First-principles data

At the r2SCAN meta-GGA level, BaIn11Mg (C2/m) shows a field gradient Vzz (Ba) of 3.13 ×10²¹ V/m², a field gradient's asymmetry (Ba) of 0.73, a quadrupole coupling size (Ba) of 17.8 MHz, a highest NQR line (Ba) of 9.68 MHz, a field gradient Vzz (Mg) of 0.61 ×10²¹ V/m² and a field gradient's asymmetry (Mg) of 0.36. At the r2SCAN meta-GGA level, ErCu4Cd (F-43m) shows a field gradient Vzz (Er) of 0.00 ×10²¹ V/m², a field gradient Vzz (Cu) of -5.22 ×10²¹ V/m², a field gradient's asymmetry (Cu) of 0.00, a quadrupole coupling size (Cu) of 27.8 MHz, a highest NQR line (Cu) of 13.9 MHz and a field gradient Vzz (Cd) of 0.00 ×10²¹ V/m². At the r²SCAN+rVV10 level, AgCl4NaSn (Imma) shows a field gradient Vzz (Sn) of -3.69 ×10²¹ V/m² and a field gradient's asymmetry (Sn) of 0.69. According to r2SCAN meta-GGA, CdLi2O2 (P-3m1) has a field gradient Vzz (Li) of 0.053 ×10²¹ V/m², a field gradient's asymmetry (Li) of 0.00, a quadrupole coupling size (Li) of 0.051 MHz, a highest NQR line (Li) of 0.026 MHz, a field gradient Vzz (Cd) of -2.09 ×10²¹ V/m² and a field gradient's asymmetry (Cd) of 0.00. At the r²SCAN+rVV10 level, C7H3Li2NO4 (C2/c) shows a field gradient Vzz (N) of -8.91 ×10²¹ V/m², a field gradient's asymmetry (N) of 0.26, a quadrupole coupling size (N) of 4.41 MHz and a highest NQR line (N) of 3.59 MHz. According to r2SCAN meta-GGA, AlHf3Pd12 (P4/mmm) has a field gradient Vzz (Al) of 0.01 ×10²¹ V/m². At the r2SCAN meta-GGA level, AlCa3P3 (Pnma) shows a field gradient Vzz (Al) of -0.53 ×10²¹ V/m², a field gradient's asymmetry (Al) of 0.58, a quadrupole coupling size (Al) of 1.88 MHz and a highest NQR line (Al) of 0.533 MHz. According to r2SCAN meta-GGA, Al3Si2Y3Zn (P-62m) has a field gradient Vzz (Al) of 0.55 ×10²¹ V/m², a field gradient's asymmetry (Al) of 0.03, a quadrupole coupling size (Al) of 1.95 MHz, a highest NQR line (Al) of 0.584 MHz, a field gradient Vzz (Si) of -3.19 ×10²¹ V/m² and a field gradient's asymmetry (Si) of 0.00. According to r²SCAN+U, Cs3F8Mo (I-42m) has a field gradient Vzz (Mo) of 11.9 ×10²¹ V/m², a field gradient's asymmetry (Mo) of 0.00, a quadrupole coupling size (Mo) of 6.32 MHz and a highest NQR line (Mo) of 1.90 MHz. According to r2SCAN meta-GGA, Mg3Pd2Pt2 (C2/m) has a field gradient Vzz (Pd) of -3.13 ×10²¹ V/m², a field gradient's asymmetry (Pd) of 0.04, a quadrupole coupling size (Pd) of 50.0 MHz and a highest NQR line (Pd) of 15.0 MHz. At the r2SCAN meta-GGA level, F3LiMg (R3c) shows a field gradient Vzz (Li) of 0.071 ×10²¹ V/m², a field gradient's asymmetry (Li) of 0.00, a quadrupole coupling size (Li) of 0.068 MHz, a highest NQR line (Li) of 0.034 MHz, a field gradient Vzz (Mg) of 0.116 ×10²¹ V/m² and a field gradient's asymmetry (Mg) of 0.00. According to r2SCAN meta-GGA, CoGe3Y2 (Cm) has a field gradient Vzz (Co) of -3.17 ×10²¹ V/m², a field gradient's asymmetry (Co) of 0.91, a quadrupole coupling size (Co) of 32.2 MHz and a highest NQR line (Co) of 6.29 MHz.